First-principles data

With DD-PBE0 on HSE06 geometries, we obtain for F on O's site next to La on Zr's site in HfZrO4 (space group Pc) (polar orthorhombic phase, Hf and Zr in alternate (001) planes, charge -1, spin 1/2, on the O site with 1 Hf and 2 Zr at a mean 2.11 Å, about C1 symmetry, nucleus: Zr with 7 O at 2.07 to 2.22 Å, 3.3 Å from the atom with the most spin) (remark: not checked against measurements; this charge is never the stable one; the sign means little, as η is near 1) a ⁹¹Zr nuclear quadrupole coupling constant (NQCC) of -11.0 MHz.
With r2SCAN on HSE06 geometries, we obtain for Ge on Zr's site next to Sc on Zr's site in monoclinic ZrO2 (space group P21/c) (charge 0, spin 1/2, about C1 symmetry, nucleus: Zr with 7 O at 2.04 to 2.33 Å, 2.17 Å from the atom with the most spin) (remark: a lower, rearranged state exists) a ⁹¹Zr nuclear quadrupole coupling constant (NQCC) of -36.0 MHz and a N↑ − N↓ in the atom's Voronoi cell of -0.016 electrons.